Calculated properties

1. Y3Sc4AlN8 (P2, No. 3), neutral Sc_Y (site 3 of 3), 32-site supercell, all Δμ = 0 relative to the elemental phases: HSE06 (remark: doubtful: it includes the strain energy of another functional's geometry) formation energy E_f -0.60 eV
2. Mg6Ir (Cmcm, No. 63), neutral C_i, 42-atom supercell, Ir-rich conditions: mBEEF (remark: doubtful: it includes the strain energy of another functional's geometry) formation energy E_f 1.25 eV